First-principles data

α-Ge, complex formed by a B substitutional and a N substitutional, spin-polarized, total moment 2 μB at charge state -2 and 1 μB at charge state -3 by HISS (remark: one charge is never the lowest (negative U); the spin is unsure; it has rearranged away from the named sites; the pair isn't bound at some charges) -> generalized coordinate change ΔQ, charge states -2/-3 2.46 amu^½ Å, maximum atomic displacement between charge states -2 and -3 0.32 Å
•N≡Ga3 dangling bond with an added H, near the interface of HfO₂ on GaN(0001), 1.3 Å deep in GaN, interface 2, N-face (0001̄) GaN/HfO₂ by r2SCAN (remark: one site in one model; the defect moves or rebonds away from this site; a lower structure may be missing; not checked against measurements) -> H binding energy (positive if bound) relative to interstitial H 5.1 Å into GaN, Fermi level at the GaN VBM 0.81 eV
amorphous indium zinc oxide with an atomic In:Zn ratio of 1:1, O atom (bonded to 2 In and 1 Zn; 2.68 Å from the defect) at an O vacancy holding two H (charge +2; as one H on metal and a hydroxyl; the missing O was bonded to 2 In and 2 Zn; nearest metals Zn at 1.9 Å, In at 2.1 Å, Zn at 2.6 Å, In at 3.0 Å and In at 3.6 Å) by r2SCAN (remark: not checked against measurements; a learned potential made the glass; without the cell's charged background, about 0.2 eV higher per unit of positive charge; with the core hole its sign may differ) -> O 1s binding energy shift in the initial-state approximation, relative to the O mean in the pristine film -0.02 eV, O 1s binding energy shift in the initial-state approximation, relative to the same atom without the defect -0.01 eV
reaction Al(hfac)* → Al* + hfac* on Al-terminated θ-CuAl2(001) precovered with 8.2 F per nm², 1.83 nm² cell, hfac: hexafluoroacetylacetonate by harmonic transition-state theory on r2SCAN+rVV10//rev-vdW-DF2 (remark: the same calculation in rev-vdW-DF2 missed its lab check on clean surfaces' barriers; the surface itself rearranges; the barrier may be too high, as the path starts above the reactants' lowest state; the layer rearranges into a higher form than its reference, and a lower one may exist; may include a further rebuilding of the surface) -> log10(k_f/s⁻¹) at 200 °C -4.0, log10(k_f/s⁻¹) at 300 °C -1.1, log10(k_f/s⁻¹) at 400 °C 0.9
SiH₃Cl(ads) → SiH₃(ads) + Cl(ads) on C54 TiSi₂(111) (Si termination, C₆H₆ precoverage 1.7 nm⁻²), 1.82 nm² surface supercell by harmonic transition-state theory on rev-vdW-DF2 (remark: this method missed its lab check on clean surfaces' barriers; only an estimate, as no saddle converged) -> log10 of the site-normalized backward rate constant in s⁻¹ at unit coverages, 300 °C 8.7, common logarithm of the reaction probability per surface collision from the gas phase at 300 °C, layer blocking not included -0.6
cubic Ni₃Si (Pm3̄m, no. 221), Bi-for-Ni substitution by r2SCAN (remark: not checked against measurements) -> solution energy of Bi relative to bulk Bi and bulk Ni 4.36 eV
monoclinic InGaZnO₄ (P2/m, no. 10), complex formed by a W-for-In substitution and a Zn vacancy, cations ordered, In site, first shell of 6 O with mean distance 2.19 Å, m_tot = 0 μB at q = +1 and 1 μB at q = 0 by DD-r2SCAN (remark: such values missed their lab check) -> optical ionization energy (vertical) for electron detrapping from charge 0 1.85 eV, vertical emission energy for radiative capture of a hole by the defect in charge state 0 2.23 eV
protonolysis reaction Nb(CH₃)₃Cl₂(g) + CH₃OH(g) → Nb(CH₃O)(CH₃)₂Cl₂(g) + CH₄(g) by transition-state theory with Eckart tunneling on r2SCAN-D4//ωB97X-D3(BJ) (remark: the same calculation in ωB97M-V missed its lab check on rates) -> log10 k_HPL at 100 °C (k in cm³/molecule/s) -18.0, log10 k_HPL at 200 °C (k in cm³/molecule/s) -17.4, log10 k_HPL at 300 °C (k in cm³/molecule/s) -16.9, log10 k_HPL at 400 °C (k in cm³/molecule/s) -16.5